Task: estimate the LAK result for Rb2MgI4 (space group I4/mmm, tetragonal).
Answer: atomic volume 44.2 Å³/atom